Computed values

| Compound | Space group | Case | Functional | Remark | N* adsorption energy ΔE$_{ads}$ (hybrid DFT, HSE06+D4) [eV] |
|---|---|---|---|---|---|
| osbornite (TiN) | - | (100) surface, slab: large | the study of adsorption in HSE06+D4 (starting from r2SCAN's structures) | - | 1.05 |
| Ti$_{16}$C$_{5}$N$_{3}$ | R$\bar{3}$m, No. 166 | (10$\bar{1}$4) surface | the study of adsorption in HSE06+D4 (starting from r2SCAN's structures) | on one of two sides that nearly tie | -4.30 |
| Y4CN | R-3m | (0001) surface | the study of adsorption in HSE06+D4 (starting from r2SCAN's structures) | - | -2.67 |